When the Nb–F complex (Nb_Zr–F_i) in monoclinic zirconium oxide (charge +1, spin 1/2, about C1 symmetry, nucleus: Zr with 7 O at 2.07 to 2.29 Å and 1 F at 2.25 Å, 2.22 Å from the atom with the most spin) is calculated with HSE06 (remark: a lower, rearranged state exists; the isotropic part lacks core polarization), the Zr-91 spin-dipolar hyperfine constant A_dip (A∥ = A_iso + 2A_dip) is -1.46 MHz.